{"formula": "BaSrLaRuO6", "sg": "R3", "xc": "LDA", "remark": "doubtful: it includes the strain energy of another functional's geometry", "ΔE_mix vs. R-3 Ba2LaRuO6 and R-3 Sr2LaRuO6 [meV atom⁻¹]": 8.568}